Computed values

Formula & Symmetry & System & Theory & Remark & Result \\
\hline
Al4ThC4 & I4/m, tetragonal & conduction electrons & r2SCAN+SOC & The undoped crystal's own electrons and holes change the coefficient by 10 μV/K or more up to 10¹⁹ per cm³ at 300 K, up to 10²⁰ at 600 K and up to 10²⁰ at 900 K, and the second set's often at heavier doping and lower temperature too. Those values hang on the gap, and on giving electrons and holes the same relaxation time. r2SCAN usually makes a gap too narrow. HSE06 gives these bands a gap of 0.35 eV & thermoelectric power (TEP) at 300 K with doping of 1e+18 per cubic centimetre -210 uV/K; thermoelectric power (TEP) at 300 K with doping of 1e+19 per cubic centimetre -304 uV/K; thermoelectric power (TEP) at 300 K with doping of 1e+20 per cubic centimetre -152 uV/K; thermoelectric power (TEP) at 300 K with doping of 1e+21 per cubic centimetre -28 uV/K \\
rock-salt BaSe & Fm-3m & holes & r2SCAN+SOC & - & thermoelectric power (TEP) at 300 K with doping of 1e+18 per cubic centimetre 536 uV/K; thermoelectric power (TEP) at 300 K with doping of 1e+19 per cubic centimetre 340 uV/K; thermoelectric power (TEP) at 300 K with doping of 1e+20 per cubic centimetre 163 uV/K; thermoelectric power (TEP) at 300 K with doping of 1e+21 per cubic centimetre 86 uV/K \\
CuAg2PSe4 & I-4, tetragonal & conduction electrons & r2SCAN+SOC & The undoped crystal's own electrons and holes change the coefficient by 10 μV/K or more up to 10¹⁸ per cm³ at 900 K, and the second set's often at heavier doping and lower temperature too. Those values hang on the gap, and on giving electrons and holes the same relaxation time. r2SCAN usually makes a gap too narrow. HSE06 gives these bands a gap of 1.22 eV & thermoelectric power (TEP) at 300 K with doping of 1e+18 per cubic centimetre -211 uV/K; thermoelectric power (TEP) at 300 K with doping of 1e+19 per cubic centimetre -74 uV/K; thermoelectric power (TEP) at 300 K with doping of 1e+20 per cubic centimetre -36 uV/K \\
alpha-NaOH & - & conduction electrons & r2SCAN+SOC & - & thermoelectric power (TEP) at 300 K with doping of 1e+18 per cubic centimetre -406 uV/K; thermoelectric power (TEP) at 300 K with doping of 1e+19 per cubic centimetre -215 uV/K; thermoelectric power (TEP) at 300 K with doping of 1e+20 per cubic centimetre -70 uV/K \\
NaRbO & P4/nmm, tetragonal & conduction electrons & r2SCAN+SOC & - & thermoelectric power (TEP) at 300 K with doping of 1e+18 per cubic centimetre -357 uV/K; thermoelectric power (TEP) at 300 K with doping of 1e+19 per cubic centimetre -171 uV/K; thermoelectric power (TEP) at 300 K with doping of 1e+20 per cubic centimetre -49 uV/K \\
B1 CdSe & - & mobile holes (h⁺) & r2SCAN+SOC & The undoped crystal's own electrons and holes change the coefficient by 10 μV/K or more up to 10²⁰ per cm³ at 300 K, up to 10²¹ at 600 K and up to 10²¹ at 900 K, and the second set's often at heavier doping and lower temperature too. Those values hang on the overlap, and on giving electrons and holes the same relaxation time. r2SCAN can close a real gap. HSE06 gives these bands a gap of 0.27 eV & thermoelectric power (TEP) at 300 K with doping of 1e+18 per cubic centimetre 28 uV/K; thermoelectric power (TEP) at 300 K with doping of 1e+19 per cubic centimetre 53 uV/K; thermoelectric power (TEP) at 300 K with doping of 1e+20 per cubic centimetre 190 uV/K; thermoelectric power (TEP) at 300 K with doping of 1e+21 per cubic centimetre 132 uV/K \\
ordered CaSe0.25S0.75 & P4/mmm, tetragonal & mobile holes (h⁺) & r2SCAN+SOC & - & thermoelectric power (TEP) at 300 K with doping of 1e+18 per cubic centimetre 475 uV/K; thermoelectric power (TEP) at 300 K with doping of 1e+19 per cubic centimetre 284 uV/K; thermoelectric power (TEP) at 300 K with doping of 1e+20 per cubic centimetre 130 uV/K; thermoelectric power (TEP) at 300 K with doping of 1e+21 per cubic centimetre 42 uV/K \\
CaZr(BO3)2 & R-3 & electrons & HSE06+SOC & - & thermoelectric power (TEP) at 300 K with doping of 1e+18 per cubic centimetre -673 uV/K; thermoelectric power (TEP) at 300 K with doping of 1e+19 per cubic centimetre -475 uV/K; thermoelectric power (TEP) at 300 K with doping of 1e+20 per cubic centimetre -280 uV/K; thermoelectric power (TEP) at 300 K with doping of 1e+21 per cubic centimetre -112 uV/K \\
ordered CaTe0.8S0.2 & Immm, orthorhombic & conduction electrons & r2SCAN+SOC & - & thermoelectric power (TEP) at 300 K with doping of 1e+18 per cubic centimetre -493 uV/K; thermoelectric power (TEP) at 300 K with doping of 1e+19 per cubic centimetre -297 uV/K; thermoelectric power (TEP) at 300 K with doping of 1e+20 per cubic centimetre -119 uV/K; thermoelectric power (TEP) at 300 K with doping of 1e+21 per cubic centimetre -33 uV/K \\
alpha-KNO3 & Pnma, orthorhombic & mobile holes (h⁺) & HSE06+SOC & The holes are so heavy that they may hop rather than move in bands, which the calculation assumes & thermoelectric power (TEP) at 300 K with doping of 1e+18 per cubic centimetre 769 uV/K; thermoelectric power (TEP) at 300 K with doping of 1e+19 per cubic centimetre 570 uV/K; thermoelectric power (TEP) at 300 K with doping of 1e+20 per cubic centimetre 372 uV/K; thermoelectric power (TEP) at 300 K with doping of 1e+21 per cubic centimetre 178 uV/K \\
BeSiAsP & Cc, monoclinic & conduction electrons & r2SCAN+SOC & - & thermoelectric power (TEP) at 300 K with doping of 1e+18 per cubic centimetre -501 uV/K; thermoelectric power (TEP) at 300 K with doping of 1e+19 per cubic centimetre -305 uV/K; thermoelectric power (TEP) at 300 K with doping of 1e+20 per cubic centimetre -126 uV/K; thermoelectric power (TEP) at 300 K with doping of 1e+21 per cubic centimetre -36 uV/K \\
4H-CdBr2 & - & conduction electrons & r2SCAN+SOC & - & thermoelectric power (TEP) at 300 K with doping of 1e+18 per cubic centimetre -335 uV/K; thermoelectric power (TEP) at 300 K with doping of 1e+19 per cubic centimetre -153 uV/K; thermoelectric power (TEP) at 300 K with doping of 1e+20 per cubic centimetre -45 uV/K \\
In6Ca2BaO12 & P-6, hexagonal & mobile holes (h⁺) & r2SCAN+SOC & The holes are so heavy that they may hop rather than move in bands, which the calculation assumes & thermoelectric power (TEP) at 300 K with doping of 1e+18 per cubic centimetre 765 uV/K; thermoelectric power (TEP) at 300 K with doping of 1e+19 per cubic centimetre 566 uV/K; thermoelectric power (TEP) at 300 K with doping of 1e+20 per cubic centimetre 368 uV/K; thermoelectric power (TEP) at 300 K with doping of 1e+21 per cubic centimetre 172 uV/K \\
MgBeTe2 & I-42d & holes & HSE06+SOC & - & thermoelectric power (TEP) at 300 K with doping of 1e+18 per cubic centimetre 476 uV/K; thermoelectric power (TEP) at 300 K with doping of 1e+19 per cubic centimetre 285 uV/K; thermoelectric power (TEP) at 300 K with doping of 1e+20 per cubic centimetre 123 uV/K; thermoelectric power (TEP) at 300 K with doping of 1e+21 per cubic centimetre 36 uV/K \\
InAlSe2 & I4/mcm & holes & r2SCAN+SOC & The undoped crystal's own electrons and holes change the coefficient by 10 μV/K or more up to 10²¹ per cm³ at 300 K, up to 10²¹ at 600 K and up to 10²¹ at 900 K, and the second set's often at heavier doping and lower temperature too. Those values, of which some even have their sign reversed, hang on the overlap, and on giving electrons and holes the same relaxation time. r2SCAN can close a real gap. HSE06 gives these bands no gap & thermoelectric power (TEP) at 300 K with doping of 1e+18 per cubic centimetre -1 uV/K; thermoelectric power (TEP) at 300 K with doping of 1e+19 per cubic centimetre 0 uV/K; thermoelectric power (TEP) at 300 K with doping of 1e+20 per cubic centimetre 3 uV/K; thermoelectric power (TEP) at 300 K with doping of 1e+21 per cubic centimetre 32 uV/K \\
Al8Mo3 & C2/m, monoclinic & mobile holes (h⁺) & r2SCAN+SOC & The undoped crystal's own electrons and holes change the coefficient by 10 μV/K or more up to 10²⁰ per cm³ at 300 K, up to 10²¹ at 600 K and up to 10²¹ at 900 K, and the second set's often at heavier doping and lower temperature too. Those values, of which some even have their sign reversed, hang on the overlap, and on giving electrons and holes the same relaxation time. HSE06 gives these bands a gap of 0.18 eV & thermoelectric power (TEP) at 300 K with doping of 1e+18 per cubic centimetre -22 uV/K; thermoelectric power (TEP) at 300 K with doping of 1e+19 per cubic centimetre -16 uV/K; thermoelectric power (TEP) at 300 K with doping of 1e+20 per cubic centimetre 32 uV/K; thermoelectric power (TEP) at 300 K with doping of 1e+21 per cubic centimetre 63 uV/K \\
SnAg2SrSe2S2 & C2, monoclinic & mobile holes (h⁺) & HSE06+SOC & - & thermoelectric power (TEP) at 300 K with doping of 1e+18 per cubic centimetre 380 uV/K; thermoelectric power (TEP) at 300 K with doping of 1e+19 per cubic centimetre 192 uV/K; thermoelectric power (TEP) at 300 K with doping of 1e+20 per cubic centimetre 59 uV/K \\
bismuthinite (Bi2S3) & - & conduction electrons & r2SCAN+SOC & The undoped crystal's own electrons and holes change the coefficient by 10 μV/K or more up to 10¹⁸ per cm³ at 900 K, and the second set's often at heavier doping and lower temperature too. Those values hang on the gap, and on giving electrons and holes the same relaxation time. r2SCAN usually makes a gap too narrow. HSE06 gives these bands a gap of 1.46 eV & thermoelectric power (TEP) at 300 K with doping of 1e+18 per cubic centimetre -488 uV/K; thermoelectric power (TEP) at 300 K with doping of 1e+19 per cubic centimetre -291 uV/K; thermoelectric power (TEP) at 300 K with doping of 1e+20 per cubic centimetre -110 uV/K; thermoelectric power (TEP) at 300 K with doping of 1e+21 per cubic centimetre -24 uV/K \\
NH4BeF3 & P2_1/c, monoclinic & mobile holes (h⁺) & HSE06+SOC & The holes are so heavy that they may hop rather than move in bands, which the calculation assumes & thermoelectric power (TEP) at 300 K with doping of 1e+18 per cubic centimetre 804 uV/K; thermoelectric power (TEP) at 300 K with doping of 1e+19 per cubic centimetre 606 uV/K; thermoelectric power (TEP) at 300 K with doping of 1e+20 per cubic centimetre 407 uV/K; thermoelectric power (TEP) at 300 K with doping of 1e+21 per cubic centimetre 208 uV/K \\
SnPtSe4 & C2/m, monoclinic & conduction electrons & HSE06+SOC & - & thermoelectric power (TEP) at 300 K with doping of 1e+18 per cubic centimetre -516 uV/K; thermoelectric power (TEP) at 300 K with doping of 1e+19 per cubic centimetre -324 uV/K; thermoelectric power (TEP) at 300 K with doping of 1e+20 per cubic centimetre -171 uV/K; thermoelectric power (TEP) at 300 K with doping of 1e+21 per cubic centimetre -76 uV/K \\
InKP2S7 & C2, monoclinic & conduction electrons & r2SCAN+SOC & - & thermoelectric power (TEP) at 300 K with doping of 1e+18 per cubic centimetre -634 uV/K; thermoelectric power (TEP) at 300 K with doping of 1e+19 per cubic centimetre -436 uV/K; thermoelectric power (TEP) at 300 K with doping of 1e+20 per cubic centimetre -242 uV/K; thermoelectric power (TEP) at 300 K with doping of 1e+21 per cubic centimetre -77 uV/K \\
Cs2Li2TiO4 & P-1 & holes & HSE06+SOC & The holes are so heavy that they may hop rather than move in bands, which the calculation assumes & thermoelectric power (TEP) at 300 K with doping of 1e+18 per cubic centimetre 718 uV/K; thermoelectric power (TEP) at 300 K with doping of 1e+19 per cubic centimetre 520 uV/K; thermoelectric power (TEP) at 300 K with doping of 1e+20 per cubic centimetre 321 uV/K; thermoelectric power (TEP) at 300 K with doping of 1e+21 per cubic centimetre 123 uV/K \\
Ca2GeS3 & Immm, orthorhombic & conduction electrons & HSE06+SOC & - & thermoelectric power (TEP) at 300 K with doping of 1e+18 per cubic centimetre -511 uV/K; thermoelectric power (TEP) at 300 K with doping of 1e+19 per cubic centimetre -315 uV/K; thermoelectric power (TEP) at 300 K with doping of 1e+20 per cubic centimetre -134 uV/K; thermoelectric power (TEP) at 300 K with doping of 1e+21 per cubic centimetre -42 uV/K \\
Li4P4O8N4H4·4H2O & P-1, triclinic & conduction electrons & r2SCAN+SOC & - & thermoelectric power (TEP) at 300 K with doping of 1e+18 per cubic centimetre -426 uV/K; thermoelectric power (TEP) at 300 K with doping of 1e+19 per cubic centimetre -233 uV/K; thermoelectric power (TEP) at 300 K with doping of 1e+20 per cubic centimetre -79 uV/K \\